First-principles data

[r2SCANh] BaYAgSe3 (Cmcm) (remark: without LO-TO splitting): maximum zone-center phonon frequency (no LO-TO splitting) = 194 cm⁻¹
[r2SCAN+U+rVV10] monoclinic Ca2TiWO6 (#14) (remark: without LO-TO splitting): maximum zone-center phonon frequency (no LO-TO splitting) = 763 cm⁻¹